Computed values

Q: What does PBEsol give for TaNbAu8 (Cmmm) (remark: without LO-TO splitting)?
A: The highest zone-center phonon is 208 cm⁻¹.

Q: What does MEAM (force field) give for VPd₃ (Pm3̄m) ((111) in-plane biaxial strain of +0.8%) (remark: not the ground state; without LO-TO splitting)?
A: The highest zone-center phonon is 258 cm⁻¹.